* W3Ge in P4/nmm: DFT-r2SCAN bulk modulus B_0 261 GPa
* tetragonal Ag3SnGe4P6 in I-42m, #121: DFT-r2SCAN bulk modulus B_0 69 GPa
* triclinic MoSn16Ge15Si31As in P1, #1: DFT-r2SCAN bulk modulus B_0 71 GPa
* tetragonal Sr2BeSb2 in P42/mcm, #132: r²SCAN+rVV10 bulk modulus B_0 41 GPa
* Ca2WTeO8 in P2: DFT-r2SCAN bulk modulus B_0 103 GPa
* anticotunnite Mg2Si: DFT-r2SCAN bulk modulus B_0 60 GPa [lab value: Mg2Si (Fm-3m): bulk modulus = 57 GPa]
* hexagonal Ba3Pt2Te in P63/mmc, #194: r²SCAN+rVV10 bulk modulus B_0 38 GPa
* triclinic PbHg10RuSe4S8 in P1, #1: r²SCAN+rVV10 bulk modulus B_0 38 GPa
* monoclinic Rh2Si3Te3 in Pc, #7: r²SCAN+rVV10 bulk modulus B_0 86 GPa
* tetragonal La5In3O in I4/mcm, #140: DFT-r2SCAN bulk modulus B_0 46 GPa
* hexagonal BaPt3Al2 in P6/mmm, #191: DFT-r2SCAN bulk modulus B_0 128 GPa
* orthorhombic Lu2O2Te in Pmmn, #59: DFT-PBEsol bulk modulus B_0 91 GPa
* tetragonal Zr3TaN4 in P4/mmm, #123: DFT-r2SCAN bulk modulus B_0 281 GPa
* orthorhombic BaNi2B2 in Cmcm, #63: DFT-r2SCAN bulk modulus B_0 89 GPa
* CsK2SnBS5 in P-1: r²SCAN+rVV10 bulk modulus B_0 15 GPa
* monoclinic Mg3HfTi5O3N6 in C2/m, #12: DFT-r2SCAN bulk modulus B_0 235 GPa
* tetragonal Cs3Ba2Ca8Ge4As2 in I4/mmm, #139: r²SCAN+rVV10 bulk modulus B_0 18 GPa
* trigonal CaMgAlPN4 in P31, #144: DFT-r2SCAN bulk modulus B_0 159 GPa
* tetragonal Ni2Pt3 in I4/mmm, #139: DFT-r2SCAN bulk modulus B_0 240 GPa
* monoclinic ordered Zr0.25Ti0.75O2 in P2/c, #13: DFT-r2SCAN bulk modulus B_0 204 GPa
* La6IrO12 in R-3: DFT-r2SCAN bulk modulus B_0 130 GPa
* monoclinic Gd3Be2AlO8 in P21/c, #14: DFT-r2SCAN bulk modulus B_0 172 GPa
* Ga2Si2O7 in P21/c: DFT-r2SCAN bulk modulus B_0 156 GPa
* cubic CaYPd6 in Fm-3m, #225: DFT-r2SCAN bulk modulus B_0 123 GPa